Simulation summary

Calculations on C22H28Br2N4O2PtS2 (P-1) with r2SCAN+rVV10 yield an electron mass (at 11° from the normal to the bc plane) of 2.2 m_e, an electron mass (at 19° from [011]) of 5.2 m_e and an electron mass (at 19° from b) of 20 m_e. With r2SCAN+rVV10, we obtain for GeF2 (Pnma) an electron mass (along b) of 0.73 m_e, an electron mass (along c) of 0.89 m_e and an electron mass (along a) of 1.7 m_e. Calculations on TiUAlO6 (P-31c) with r2SCAN+U yield an electron mass (in the ab plane) of 2.6 m_e and an electron mass (along c) of 2.7 m_e. Calculations on C14H15NO3 (P21) with r2SCAN+rVV10 yield an electron mass (along b) of 7.9 m_e, an electron mass (at 5° from the normal to the ab plane) of 9.7 m_e and an electron mass (at 5° from a) of 20 m_e. With r2SCAN, we obtain for CsNbO9S2 (Pnma) an electron mass (along b) of 0.60 m_e. Calculations on TlKB2Cl8 (R-3) with r2SCAN+rVV10 yield an electron mass (in the ab plane) of 2.3 m_e and an electron mass (along c) of 15 m_e. With r2SCAN+U, we obtain for VLaSrO4 (I4mm) an electron mass (in the ab plane) of 0.56 m_e. With r2SCAN+rVV10, we obtain for PtK2S15 (Cc) an electron mass (at 12° from a) of 2.0 m_e, an electron mass (at 12° from the normal to the ab plane) of 3.7 m_e and an electron mass (along b) of 3.9 m_e.